At the HSE12s level, gray As (R-3m, No. 166) (2 GPa) shows a density of states within about 0.2 eV of the Fermi level of 0.040 states/eV per atom.
At the r²SCAN+rVV10 level, FeNiSe (P-3m1, No. 164) shows a density of states within about 0.2 eV of the Fermi level of 0.571 states/eV per atom, a spin polarisation near the Fermi level of 2.42 % and a largest spin moment on one atom of 2.950 μB.
According to DFT-HSE06, MnFe$_4$Co$_3$ (Pmm2, No. 25) (remark: doubtful: it relaxed to a cell whose proportions differ from the given one's by over 8%) has a density of states within about 0.2 eV of the Fermi level of 0.184 states/eV per atom, a spin polarisation near the Fermi level of 25.25 % and a largest spin moment on one atom of 3.763 μB.
At the DFT-PBEsol level, RuCo$_3$GeSi$_3$ (R3, No. 146) ((0001) plane strained biaxially by -3%, remaining dimensions unchanged) shows a density of states within about 0.2 eV of the Fermi level of 0.598 states/eV per atom, a spin polarisation near the Fermi level of -24.92 %, a largest spin moment on one atom of 0.239 μB, an energy relative to the unstrained cell of 35.84 meV/atom and a mean in-plane stress, positive in tension of -17.82 GPa.
At the DFT-PBEsol level, Ta2Mn3Al (Cmmm) (-1.2% biaxial strain in the (001) plane) shows a density of states within about 0.2 eV of the Fermi level of 0.746 states/eV per atom, a spin polarisation near the Fermi level of -70.31 %, a largest spin moment on one atom of 0.756 μB, an energy relative to the unstrained cell of 5.144 meV/atom and a mean in-plane stress, positive in tension of -5.050 GPa.
According to DFT-r2SCAN, MgPd$_4$Ag$_4$ (I4/mmm, No. 139) (-3% biaxial strain parallel to (110)) has a density of states within about 0.2 eV of the Fermi level of 0.332 states/eV per atom, an energy relative to the unstrained cell of 13.11 meV/atom and a mean in-plane stress, positive in tension of -4.809 GPa.
According to revTPSS, RhCo$_3$Al$_4$ (P4/mmm, No. 123) (+2.25% strain applied along the [001] axis) has a density of states within about 0.2 eV of the Fermi level of 0.499 states/eV per atom.
According to TM, TaMnC (P-62m, No. 189) has a density of states within about 0.2 eV of the Fermi level of 0.533 states/eV per atom.
At the BLYP level, Fe5InAl4 (P4/mmm) shows a density of states within about 0.2 eV of the Fermi level of 1.142 states/eV per atom, a spin polarisation near the Fermi level of -58.36 % and a largest spin moment on one atom of 1.872 μB.
According to DFT-r2SCAN, Os$_2$Ir (C2/m, No. 12) (lattice parameters set to Fe$_2$Ir values) (remark: doubtful: a control may not isolate what it is meant to, or may not be quite as described) has a density of states within about 0.2 eV of the Fermi level of 0.701 states/eV per atom.
According to DFT (LDA), NbVNi$_6$ (P-6m2, No. 187) has a density of states within about 0.2 eV of the Fermi level of 0.755 states/eV per atom.
According to DFT-r2SCAN, HgSnSTe (P4/mmm, No. 123) has a density of states within about 0.2 eV of the Fermi level of 0.245 states/eV per atom and a mean Fermi velocity of 7.878 10⁵ m/s.
At the vdW-DF-cx level, CdO (Pm-3m) shows a density of states within about 0.2 eV of the Fermi level of 0.297 states/eV per atom and a mean Fermi velocity of 1.580 10⁵ m/s.
According to AM05, Au$_2$CuSn$_4$ (R-3m, No. 166) has a density of states within about 0.2 eV of the Fermi level of 0.399 states/eV per atom.
According to DFT-PBEsol, CuFeBi (P4/nmm) (+0.8% uniaxial strain along [001]) has a density of states within about 0.2 eV of the Fermi level of 0.404 states/eV per atom, a spin polarisation near the Fermi level of -8.29 %, a largest spin moment on one atom of 2.477 μB, an orbital moment of the most magnetic element of 0.115 μB, an energy relative to the unstrained cell of 0.199 meV/atom and a uniaxial stress, positive in tension of 0.608 GPa.
According to DFT-HSE06, MoIrCo$_3$Ni$_3$ (P-4m2, No. 115) has a density of states within about 0.2 eV of the Fermi level of 0.334 states/eV per atom, a spin polarisation near the Fermi level of -0.78 % and a largest spin moment on one atom of 2.347 μB.
At the rSCAN level, Ti$_5$Al (Cmmm, No. 65) (remark: doubtful: the average over energy may be far from the value at the Fermi level itself, and can even change the other way) shows a density of states within about 0.2 eV of the Fermi level of 1.202 states/eV per atom.
According to DFT (LDA), Zr2IrNiGe4 (Pm) (+3% uniaxial strain along [001]) has a density of states within about 0.2 eV of the Fermi level of 0.372 states/eV per atom.
According to DFT-r2SCAN, Ta$_7$Mo (I4/mmm, No. 139) (+0.5% biaxial strain parallel to (001)) has a density of states within about 0.2 eV of the Fermi level of 1.145 states/eV per atom, an energy relative to the unstrained cell of 0.526 meV/atom and a mean in-plane stress, positive in tension of 1.081 GPa.
According to MS0, Sc$_5$RuPd$_4$ (P4/mmm, No. 123) has a density of states within about 0.2 eV of the Fermi level of 0.480 states/eV per atom.
At the TASK level, Ta$_3$Pt$_4$Cu (Pmmm, No. 47) shows a density of states within about 0.2 eV of the Fermi level of 0.503 states/eV per atom.
According to r²SCAN+rVV10, TaMo$_2$ (Fd-3m, No. 227) has a density of states within about 0.2 eV of the Fermi level of 0.937 states/eV per atom.
At the DFT-PBEsol level, WCoRu$_3$ (Cm, No. 8) (+1% strain applied along the [001] axis) shows a density of states within about 0.2 eV of the Fermi level of 0.984 states/eV per atom, an energy relative to the unstrained cell of 1.241 meV/atom and a uniaxial stress, positive in tension of 3.163 GPa.
According to HISS, Sr3Al2Cd4 (C2/m) has a density of states within about 0.2 eV of the Fermi level of 0.389 states/eV per atom.
At the DFT-PBEsol level, ScMnIr4 (F-43m) (remark: not the ground state) shows a density of states within about 0.2 eV of the Fermi level of 0.954 states/eV per atom, a spin polarisation near the Fermi level of -1.29 % and a largest spin moment on one atom of 4.000 μB.
According to DFT-r2SCAN, WTa$_2$Mo$_2$C$_5$ (R3m, No. 160) has a density of states within about 0.2 eV of the Fermi level of 0.448 states/eV per atom.
According to BEEF-vdW, Ir$_4$AuSn$_5$ (P4/mmm, No. 123) (lattice parameters set to Co$_4$AuSn$_5$ values) (remark: doubtful) has a density of states within about 0.2 eV of the Fermi level of 0.639 states/eV per atom.
According to DFT-HSE06, ScRu2Co (P4/mmm) has a density of states within about 0.2 eV of the Fermi level of 0.639 states/eV per atom, a spin polarisation near the Fermi level of -2.58 % and a largest spin moment on one atom of 1.965 μB.
At the AM05 level, MoN (Pnma, No. 62) (-2.4% strain applied along the [001] axis) shows a density of states within about 0.2 eV of the Fermi level of 0.402 states/eV per atom.
At the AM05 level, Ta$_3$NbW$_2$Ag$_2$ (Pmm2, No. 25) (6 GPa) shows a density of states within about 0.2 eV of the Fermi level of 0.819 states/eV per atom.
According to TPSS, Pb$_2$SnZnTe$_4$ (P4/mmm, No. 123) (6 GPa) has a density of states within about 0.2 eV of the Fermi level of 0.207 states/eV per atom.
At the DFT-PBEsol level, Ta5Mn4Ni (P4/mmm) (+1% biaxial strain in the (001) plane) shows a density of states within about 0.2 eV of the Fermi level of 0.616 states/eV per atom, an energy relative to the unstrained cell of 3.277 meV/atom and a mean in-plane stress, positive in tension of 3.554 GPa.